When yttrium(III) oxide (space group R3̄c, rhombohedral) is calculated with r²SCAN, the energy relative to the Ia-3 structure is 49.32 meV/atom.